Calculated properties

SrN2O6(110)/GaP(110) heterointerface, fit 2 by r2SCAN+rVV10 with HSE06 band edges -> valence band offset of the film with respect to the substrate -4.23 eV, conduction band offset of the film with respect to the substrate -0.659 eV